{"formula": "D022 HfAl3", "sg": "I4/mmm", "xc": "GGA-PBEsol", "density of states N(E) averaged over approximately EF ± 0.2 eV [states/eV per atom]": 0.315, "mean magnitude of the group velocity on the Fermi surface [10⁵ m/s]": 6.494}
{"formula": "Ge3Si", "sg": "R3m", "xc": "GW (G₀W₀@PBE)", "calculated lowest direct bandgap [eV]": 1.034}
{"formula": "RuCo2O4", "sg": "Imma", "xc": "GGA-PBE", "lattice parameter a [Å]": 5.557, "unit cell dimension b [Å]": 5.957, "lattice parameter c [Å]": 8.626, "crystallographic density Dx [g/cm3]": 6.581, "average nearest-neighbor distance [Å]": 1.953, "distance from cobalt to the closest atom in its first coordination shell [Å]": 1.936}
{"formula": "GeSi3O8", "sg": "C2", "case": "under an applied pressure of 16 GPa", "xc": "SevenNet-l3i5 (machine-learned potential)", "remark": "without LO-TO splitting", "top zone-centre optical mode [cm^-1]": 1099}
{"formula": "BiSbTe2", "sg": "P3m1", "case": "(0001) biaxial strain, ε∥ = +2.4%, ε⊥ = 0", "xc": "PBE+D3(BJ)", "average nearest-neighbor distance [Å]": 3.092, "distance from tellurium to the closest atom in its first coordination shell [Å]": 3.045, "distance from Te to its farthest first-shell neighbor [Å]": 3.480}
{"formula": "Al2CuRuNi2", "sg": "P-4m2", "case": "under an applied pressure of 10 GPa", "xc": "GGA-PBEsol", "atomic volume [Å³ per atom]": 13.9}
{"formula": "Al4NiPt3", "sg": "R3", "case": "+3% axial strain along [11-20] at fixed cross-section", "xc": "GGA-PBE", "total energy per atom referenced to zero strain [meV atom⁻¹]": 10.26, "axial stress under uniaxial loading (tensile positive) [GPa]": 7.440}
{"formula": "CoFeSi4", "sg": "R-3m", "case": "under an applied pressure of 10 GPa", "xc": "GGA-PBEsol", "density of states N(E) averaged over approximately EF ± 0.2 eV [states/eV per atom]": 0.553}
{"formula": "TiZrSi2", "sg": "P-6m2", "xc": "PET-OMAD-S (machine-learned potential)", "c44 [GPa]": 117.9, "Poisson's ratio (Hill)": 0.273, "isotropic aggregate VP [km/s]": 6.738, "polycrystalline transverse sound velocity [km/s]": 3.765, "Debye temperature from elastic wave velocities [K]": 480.8}
{"formula": "Mg3W2", "sg": "Fmmm", "xc": "GGA-PBE", "atomic volume [Å³ per atom]": 17.8}
{"formula": "Mn2BiYO7", "sg": "Imma", "xc": "PBE+U", "largest on-site spin moment [Bohr magnetons]": 3.230}
{"formula": "W2Ta3C3Si2", "sg": "R3m", "xc": "PET-OMAD-S (machine-learned potential)", "remark": "without LO-TO splitting", "top zone-centre optical mode [cm^-1]": 688}
{"formula": "Sn4Se5S3", "sg": "Cm", "xc": "GGA-PBEsol", "calculated lowest direct bandgap [eV]": 0.252}
{"formula": "BN", "sg": "Fmm2", "case": "+2.4% biaxial strain in the (010) plane", "xc": "r2SCAN+rVV10", "total energy per atom referenced to zero strain [meV atom⁻¹]": 33.46, "avg. in-plane stress (+ = tension) [GPa]": 24.07}
{"formula": "HfVN2", "sg": "P4/mmm", "xc": "PET-OMat-S (machine-learned potential)", "remark": "not the ground state", "atomic volume [Å³ per atom]": 10.5}
{"formula": "Tl2TeI6", "sg": "Fm-3m", "xc": "vdW-DF", "CBM effective mass [m₀]": 0.26}